PBEsol run on TiZr₃Zn₄N₈ (P3m1, #156) finished: net magnetic moment = 0.00 μB per atom
r²SCANh run on InAl7N8 (Cm) finished: net magnetic moment = 0.00 μB per atom
r²SCAN run on Zn₂Te₃O₈ (C2/c, #15) finished: net magnetic moment = 0.00 μB per atom
PBEsol run on Hf4Ta8BiSb2As (Pmm2) finished: net magnetic moment = 0.00 μB per atom
r²SCAN run on Mo₃FeS₄ (P1̄, #2) finished: net magnetic moment = 0.00 μB per atom
r²SCAN+U run on Lu2Cu6ScIn3O12 (R-3) finished: net magnetic moment = 0.00 μB per atom
r²SCAN run on Pt₃ZnO₇ (Pmn2₁, #31) finished: net magnetic moment = 0.00 μB per atom
r²SCAN+U run on CrIn₂Cu₃O₆ (P6₃/mcm, #193) finished: net magnetic moment = 0.00 μB per atom
r²SCANh run on TiZr₃Ba₄O₁₂ (I4mm, #107) finished: net magnetic moment = 0.00 μB per atom
r²SCAN run on PdPtSe2 (Pmmm) finished: net magnetic moment = 0.00 μB per atom
r²SCANh run on TiAlLiO₄ (P4₃22, #95) finished: net magnetic moment = 0.00 μB per atom
r²SCANh run on Rb4NaLu3Ta2O12 (P21212) finished: net magnetic moment = 0.00 μB per atom